amorphous SiO2 with 4.1 OH/nm², reaction O-H* + Hf(NMe2)4 → O-Hf(NMe2)3* + HNMe2 (Hf(NMe2)4 = tetrakis(dimethylamido)hafnium) at a full inhibitor layer of pivalic acid (bound by tBuCOOH + OH* → C5H9O2* + H2O; 2.8 per nm²), 1.45 nm² of surface per supercell | ωB97M-V//r2SCAN+rVV10 (remark: not checked against measurements; an unconfirmed saddle; one patch of a glass that a learned potential made; the slab has a lower form) | ΔETS (vs. separated reactants) -0.65 eV | ΔE‡ (from the adsorbed state) 0.20 eV
amorphous Si3N4 surface with 4.3 NH2 nm⁻² and 4.3 NH nm⁻², reaction N-H* + Ru(dmpd)2 → N-Ru(dmpd)* + Hdmpd (Ru(dmpd)2 = bis(2,4-dimethylpentadienyl)ruthenium) at a full inhibitor layer of acetylacetone (enol) (bound by Hacac + NH2* → C5H7O2* + NH3; 3.4 per nm²), 1.16 nm² of surface per supercell | optB88-vdW//r2SCAN+rVV10 (remark: not checked against measurements; from a constrained structure, not a true saddle; its edge-sharing tetrahedra may be unusually reactive; one patch of a glass that a learned potential made; the slab has a lower form) | ΔETS (vs. separated reactants) 8.74 eV | ΔE‡ (from the adsorbed state) 9.65 eV | increase in TS energy caused by the inhibitor, relative to the uninhibited surface, each at its best site 8.68 eV
bare W(110), reaction [C2H3O2]* + HfCl4 → Cl* + [C2H3O2]HfCl3* at a full inhibitor layer of acetic acid (bound by AcOH → C2H3O2* + ½ H2; 7.4 per nm²), less one molecule per cell,, 1.48 nm² cell | r2SCAN+rVV10 (remark: not checked against measurements) | ΔETS (vs. separated reactants) 0.61 eV | ΔE‡ (from the adsorbed state) 0.98 eV | reaction energy to the adsorbed products, relative to the separated reactants 0.35 eV
Ru(0001) (clean surface), reaction HfCl4 → HfCl3* + Cl* at a full inhibitor layer of aniline (bound by aniline → C6H6N* + ½ H2; 1.9 per nm²), 1.57 nm² of surface per supercell | r2SCAN+rVV10 (remark: not checked against measurements) | ΔETS (vs. separated reactants) -3.33 eV | ΔE‡ (from the adsorbed state) 0.00 eV | increase in TS energy caused by the inhibitor, relative to the uninhibited surface, each at its best site -0.51 eV | reaction energy to the adsorbed products, relative to the separated reactants -3.59 eV
amorphous Al2O3 with 7.2 OH per nm², reaction O-H* + MoCl5 → O-MoCl4* + HCl at a full inhibitor layer of ethanethiol (bound by EtSH + OH* → C2H5S* + H2O; 4.5 per nm²), less one molecule per cell,, 1.11 nm² cell | HSE06-D3(BJ)//r2SCAN+rVV10 (remark: not checked against measurements; one patch of a glass that a learned potential made; the slab has a lower form) | ΔETS (vs. separated reactants) -0.78 eV | ΔE‡ (from the adsorbed state) 0.79 eV | increase in TS energy caused by the inhibitor, relative to the uninhibited surface, each at its best site 0.67 eV | reaction energy to the adsorbed products, relative to the separated reactants -1.61 eV | reaction energy from the separated reactants to the separated products -1.44 eV
amorphous HfO2 with 6.7 OH/nm², reaction Hf(NMe2)4 → Hf(NMe2)3* + NMe2* (Hf(NMe2)4 = tetrakis(dimethylamido)hafnium), 1.19 nm² of surface per supercell | HSE06-D3(BJ)//r2SCAN+rVV10 (remark: r2SCAN+rVV10 missed its lab check on barriers; one patch of a glass that a learned potential made) | ΔETS (vs. separated reactants) -2.24 eV